Calculated properties

## fluorinated α-Al2O3(0001) with 10.2 F/nm², ligand transfer F* + SiCl(CH3)3 → Cl* + SiF(CH3)3, which hands Cl to a top Al atom (originally bonded to 2 O and 2 F), in-plane supercell area: 1.37 nm2
transition-state theory on ωB97M-V//r2SCAN+rVV10 results
remark: r2SCAN+rVV10 missed its lab check on barriers; the products lie above the transition state; the starting site has a lower form
log10 of the rate of crossing the barrier in s⁻¹ (from the gas at 1 Torr, per free site, 150 °C): 4.2
log10 of the rate of crossing the barrier in s⁻¹ (from the gas at 1 Torr, per free site, 250 °C): 3.5
log10 of the rate of crossing the barrier in s⁻¹ (from the gas at 1 Torr, per free site, 350 °C): 3.0
log10 of the rate constant of crossing the barrier in s⁻¹ (from the adsorbed state, 150 °C): 6.6
log10 of the rate constant of crossing the barrier in s⁻¹ (from the adsorbed state, 250 °C): 7.6
log10 of the rate constant of crossing the barrier in s⁻¹ (from the adsorbed state, 350 °C): 8.4

## silanol-terminated SiO2(101) in the α-cristobalite structure, α_OH = 4.9 OH/nm² (single silanols only), reaction O-Mn(EtCp)* + H2S → O-Mn(SH)* + EtCpH (co-reactant's ligand exchange; following O-H* + Mn(EtCp)2 → O-Mn(EtCp)* + EtCpH; the grafted Mn is bonded to one O and one OH of the surface), 1.63 nm² simulation cell
transition-state theory on RPBE//r2SCAN+rVV10 results
remark: r2SCAN+rVV10 missed its lab check on barriers
log10 of the rate of crossing the barrier in s⁻¹ (from the gas at 1 Torr, per free site, 100 °C): -2.0
log10 of the rate of crossing the barrier in s⁻¹ (from the gas at 1 Torr, per free site, 200 °C): -1.1
log10 of the rate of crossing the barrier in s⁻¹ (from the gas at 1 Torr, per free site, 300 °C): -0.5
log10 of the rate of crossing the barrier in s⁻¹ (from the gas at 1 Torr, per free site, 400 °C): -0.1

## (10-10)-oriented AlN surface, otherwise free of adsorbates, reaction Zn(C2H5)2(g) + NH2* → NH(ZnC2H5)* + C2H6(g) (exchange with a surface group; the two bonds swap partners) at a surface Al atom, an adjacent N capped with H, A_cell = 1.23 nm²
transition-state theory on rev-vdW-DF2//r2SCAN+rVV10 results
remark: not checked against measurements; a barrierless path may exist; a higher saddle may lie on the way; a lower path may exist; the products lie above the transition state; the saddle covers only a later part of the step
log10 of the rate of crossing the barrier in s⁻¹ (from the gas at 1 Torr, per free site, 1350 °C): 4.2
log10 of the rate of crossing the barrier in s⁻¹ (from the gas at 1 Torr, per free site, 1600 °C): 3.6
log10 of the rate constant of crossing the barrier in s⁻¹ (from the start of the path, 1100 °C): 9.6
log10 of the rate constant of crossing the barrier in s⁻¹ (from the start of the path, 1350 °C): 10.1
log10 of the rate constant of crossing the barrier in s⁻¹ (from the start of the path, 1600 °C): 10.5

## clean TiO2-terminated (001) surface of tetragonal SrTiO3, etch step CCl4(g) → CCl3 (on 2 Ti) + Cl (on 1 Ti), where the CCl3 is held only through its Cl, with no bond from its C to the surface (CCl4 breaking its C-Cl bond), in-plane supercell area: 1.21 nm2
transition-state theory on r2SCAN+rVV10 results
remark: not checked against measurements; a spin crossing wasn't calculated; the saddle may be that of another motion
log10 of the rate of crossing the barrier in s⁻¹ (from the gas at 1 Torr, per free site, 25 °C): -3.9
log10 of the rate of crossing the barrier in s⁻¹ (from the gas at 1 Torr, per free site, 250 °C): -1.0
log10 of the rate of crossing the barrier in s⁻¹ (from the gas at 1 Torr, per free site, 600 °C): 0.8
log10 of the rate constant of crossing the barrier in s⁻¹ (from the adsorbed state, 25 °C): -3.7
log10 of the rate constant of crossing the barrier in s⁻¹ (from the adsorbed state, 250 °C): 3.9
log10 of the rate constant of crossing the barrier in s⁻¹ (from the adsorbed state, 600 °C): 7.9

## H-terminated GaN(000-1), reaction SiH2(g) + H* → SiH3* (insertion in a surface bond) at a surface N atom, 75% H coverage of the top-layer atoms, lateral cell area 1.05 nm²
transition-state theory on RPBE//r2SCAN+rVV10 results
remark: not checked against measurements; a structure isn't fully relaxed
log10 of the rate of crossing the barrier in s⁻¹ (from the gas at 1 Torr, per free site, 900 °C): -0.1
log10 of the rate of crossing the barrier in s⁻¹ (from the gas at 1 Torr, per free site, 1100 °C): 0.4

## amorphous Si2N2O with NH2, OH and NH surface densities of 1.7, 3.4 and 3.4 nm⁻², respectively, etch step (*NH)2(*O)Si(OH) + HCl(g) → (*NH)2SiCl(OH) + *OH (HCl breaking the Si-O back bond), reacting Si: initial d(Si-O) = 1.62, 1.66 Å, d(Si-N) = 1.70, 1.73 Å, 1.66 Å bond broken, 1.18 nm² supercell
transition-state theory on RPBE//r2SCAN+rVV10 results
remark: r2SCAN+rVV10 missed its lab check on barriers; a higher saddle may lie on the way; its edge-sharing tetrahedra may be unusually reactive; one patch of a glass that a learned potential made; one site of one small amorphous model; the saddle covers only a later part of the step; the surface is metastable, as it has a lower form
log10 of the rate of crossing the barrier in s⁻¹ (from the gas at 1 Torr, per free site, 250 °C): -13.3
log10 of the rate of crossing the barrier in s⁻¹ (from the gas at 1 Torr, per free site, 600 °C): -6.8

## clean AlSb(110), reaction Si2H6(g) → SiH3* + SiH3* (dissociative adsorption; SiH3 goes to the Sb atom and SiH3 to the Al atom) at two bonded surface atoms (bare Al and bare Sb), 1.61 nm² cell
transition-state theory on ωB97M-V//r2SCAN+rVV10 results
remark: r2SCAN+rVV10 missed its lab check on barriers
log10 of the rate of crossing the barrier in s⁻¹ (from the gas at 1 Torr, per free site, 400 °C): -5.3
log10 of the rate of crossing the barrier in s⁻¹ (from the gas at 1 Torr, per free site, 550 °C): -4.0
log10 of the rate of crossing the barrier in s⁻¹ (from the gas at 1 Torr, per free site, 700 °C): -3.0
log10 of the rate constant of crossing the barrier in s⁻¹ (from the adsorbed state, 400 °C): 0.5
log10 of the rate constant of crossing the barrier in s⁻¹ (from the adsorbed state, 550 °C): 2.7
log10 of the rate constant of crossing the barrier in s⁻¹ (from the adsorbed state, 700 °C): 4.2

## H-terminated Ge(111), reaction Ga(CH3)3(g) + H* → Ga(CH3)2* + CH4(g) (exchange with a surface group; the two bonds swap partners) at a surface Ge atom, 1.25 nm² simulation cell
transition-state theory on ωB97M-V//r2SCAN+rVV10 results
remark: not checked against measurements
log10 of the rate of crossing the barrier in s⁻¹ (from the gas at 1 Torr, per free site, 300 °C): -7.9
log10 of the rate of crossing the barrier in s⁻¹ (from the gas at 1 Torr, per free site, 400 °C): -6.7
log10 of the rate of crossing the barrier in s⁻¹ (from the gas at 1 Torr, per free site, 500 °C): -5.8
log10 of the rate constant of crossing the barrier in s⁻¹ (from the adsorbed state, 300 °C): 0.8
log10 of the rate constant of crossing the barrier in s⁻¹ (from the adsorbed state, 400 °C): 2.5
log10 of the rate constant of crossing the barrier in s⁻¹ (from the adsorbed state, 500 °C): 3.7

## pristine GaAs(110) surface with −3.0% strain applied in the surface plane, reaction PH3(g) → PH2* + H* (dissociative adsorption; PH2 goes to the Ga atom and H to the As atom) at two bonded surface atoms (bare Ga and bare As), 1.27 nm² simulation cell
transition-state theory on r2SCAN+rVV10 results
remark: this method missed its lab check on barriers
log10 of the rate of crossing the barrier in s⁻¹ (from the gas at 1 Torr, per free site, 400 °C): -2.7
log10 of the rate of crossing the barrier in s⁻¹ (from the gas at 1 Torr, per free site, 550 °C): -1.7
log10 of the rate of crossing the barrier in s⁻¹ (from the gas at 1 Torr, per free site, 700 °C): -0.9
log10 of the rate constant of crossing the barrier in s⁻¹ (from the adsorbed state, 400 °C): 2.2
log10 of the rate constant of crossing the barrier in s⁻¹ (from the adsorbed state, 550 °C): 4.1
log10 of the rate constant of crossing the barrier in s⁻¹ (from the adsorbed state, 700 °C): 5.4

## otherwise H-covered Ge(001)-2×1, reaction SiH2Cl2(g) → SiH2Cl* + Cl* (dissociative adsorption; SiH2Cl goes to the Ge atom and Cl to the Sn atom) at neighbouring atoms of two dimers in one row (bare Ge and bare Sn), 2.56 nm² cell
transition-state theory on RPBE//r2SCAN+rVV10 results
remark: r2SCAN+rVV10 missed its lab check on barriers
log10 of the rate of crossing the barrier in s⁻¹ (from the gas at 1 Torr, per free site, 300 °C): -6.4
log10 of the rate of crossing the barrier in s⁻¹ (from the gas at 1 Torr, per free site, 400 °C): -5.2
log10 of the rate of crossing the barrier in s⁻¹ (from the gas at 1 Torr, per free site, 500 °C): -4.4

## clean GaSb(110), reaction NH2N(CH3)2(g) → NH2* + N(CH3)2* (dissociative adsorption; NH2 goes to the Sb atom and N(CH3)2 to the Ga atom) at two bonded surface atoms (bare Ga and bare Sb), 1.58 nm² cell
transition-state theory on rev-vdW-DF2//r2SCAN+rVV10 results
remark: r2SCAN+rVV10 missed its lab check on barriers; its electronic state is in doubt
log10 of the rate of crossing the barrier in s⁻¹ (from the gas at 1 Torr, per free site, 400 °C): -0.6
log10 of the rate of crossing the barrier in s⁻¹ (from the gas at 1 Torr, per free site, 550 °C): -0.3
log10 of the rate of crossing the barrier in s⁻¹ (from the gas at 1 Torr, per free site, 700 °C): 0.0
log10 of the rate constant of crossing the barrier in s⁻¹ (from the adsorbed state, 400 °C): 4.1
log10 of the rate constant of crossing the barrier in s⁻¹ (from the adsorbed state, 550 °C): 5.8
log10 of the rate constant of crossing the barrier in s⁻¹ (from the adsorbed state, 700 °C): 7.0

## hydroxylated monoclinic HfO2(-111) with 2.3×10¹⁴ cm⁻² terminal and 2.3×10¹⁴ cm⁻² bridging OH groups, reaction O-Co(C5H5)* + H2O → O-Co(OH)* + CpH (co-reactant's ligand exchange; following O-H* + CoCp2 → O-Co(C5H5)* + CpH; the grafted Co is bonded to two O of the surface), 1.31 nm² simulation cell
transition-state theory on HSE06-D3(BJ)//r2SCAN+rVV10 results
remark: r2SCAN+rVV10 missed its lab check on barriers; a spin crossing wasn't calculated; the barrier may be largely the molecule's release from another site; the products lie above the transition state
log10 of the rate of crossing the barrier in s⁻¹ (from the gas at 1 Torr, per free site, 300 °C): 1.7
log10 of the rate of crossing the barrier in s⁻¹ (from the gas at 1 Torr, per free site, 400 °C): 1.7
log10 of the rate constant of crossing the barrier in s⁻¹ (from the adsorbed state, 100 °C): -3.8
log10 of the rate constant of crossing the barrier in s⁻¹ (from the adsorbed state, 200 °C): -0.3
log10 of the rate constant of crossing the barrier in s⁻¹ (from the adsorbed state, 300 °C): 2.0
log10 of the rate constant of crossing the barrier in s⁻¹ (from the adsorbed state, 400 °C): 3.6

## β-Si3N4(0001) with 6.0 OH and 6.0 NH per nm², etch step (*N)2(*NH)Si(OH) + H2O(g) → (*N)(*NH)Si(OH)2 + *NH (H2O breaking the Si-N back bond (to *N), with a neighbouring group of the surface as the proton's relay), 1.50 nm² cell
transition-state theory on r2SCAN+rVV10 results
remark: this method missed its lab check on barriers; the saddle may be that of another motion; the surface is metastable, as it has a lower form
log10 of the rate of crossing the barrier in s⁻¹ (from the gas at 1 Torr, per free site, 25 °C): -22.5
log10 of the rate of crossing the barrier in s⁻¹ (from the gas at 1 Torr, per free site, 250 °C): -12.2
log10 of the rate of crossing the barrier in s⁻¹ (from the gas at 1 Torr, per free site, 600 °C): -6.6
log10 of the rate constant of crossing the barrier in s⁻¹ (from the adsorbed state, 25 °C): -21.5
log10 of the rate constant of crossing the barrier in s⁻¹ (from the adsorbed state, 250 °C): -7.1
log10 of the rate constant of crossing the barrier in s⁻¹ (from the adsorbed state, 600 °C): 0.5

## chlorine-passivated Si0.5Ge0.5(100)-2×1 surface with a single Cl bonded to every dimer atom, etch step (*Si)SiCl3 + HCl(g) → *SiH + SiCl4(g) (HCl breaking the last Si-Si back bond; once the site has reacted with 2 HCl), 1.22 nm² cell, at the silicon atom that initially has bonds of 2.04, 2.04 and 2.04 Å to chlorine and 2.38 Å to silicon and loses the 2.38 Å bond
transition-state theory on r2SCAN+rVV10 results
remark: this method missed its lab check on barriers; a higher saddle may lie on the way; a lower path may exist; includes the strain of a crowded layer; one random arrangement of the alloy
log10 of the rate of crossing the barrier in s⁻¹ (from the gas at 1 Torr, per free site, 25 °C): -25.7
log10 of the rate of crossing the barrier in s⁻¹ (from the gas at 1 Torr, per free site, 250 °C): -13.4
log10 of the rate of crossing the barrier in s⁻¹ (from the gas at 1 Torr, per free site, 600 °C): -6.7
log10 of the rate constant of crossing the barrier in s⁻¹ (from the adsorbed state, 25 °C): -19.3
log10 of the rate constant of crossing the barrier in s⁻¹ (from the adsorbed state, 250 °C): -6.1

## clean InN(0001)-(2×2) with In adatoms, reaction HCl(g) → Cl* + H* (dissociative adsorption; Cl goes to the In adatom and H to the In rest atom) at an adatom and the nearest rest atom (bare In and bare In), 1.30 nm² simulation cell
transition-state theory on HSE06-D3(BJ)//r2SCAN+rVV10 results
remark: r2SCAN+rVV10 missed its lab check on barriers; a barrierless path may exist; the path was followed in a higher electronic state
log10 of the rate of crossing the barrier in s⁻¹ (from the gas at 1 Torr, per free site, 400 °C): 3.4
log10 of the rate of crossing the barrier in s⁻¹ (from the gas at 1 Torr, per free site, 550 °C): 3.4
log10 of the rate of crossing the barrier in s⁻¹ (from the gas at 1 Torr, per free site, 700 °C): 3.4

## H/Si(001)-(2×1) surface, reaction CH3(g) + H* → CH4(g) (abstraction by a radical) at a surface Si atom, computational cell spanning 2.36 nm^2
transition-state theory on RPBE//r2SCAN+rVV10 results
remark: r2SCAN+rVV10 missed its lab check on barriers
log10 of the rate of crossing the barrier in s⁻¹ (from the gas at 1 Torr, per free site, 400 °C): 3.6
log10 of the rate of crossing the barrier in s⁻¹ (from the gas at 1 Torr, per free site, 600 °C): 3.9
log10 of the rate of crossing the barrier in s⁻¹ (from the gas at 1 Torr, per free site, 800 °C): 4.2
log10 of the rate of crossing the barrier in s⁻¹ (from the gas at 1 Torr, per free site, 1000 °C): 4.4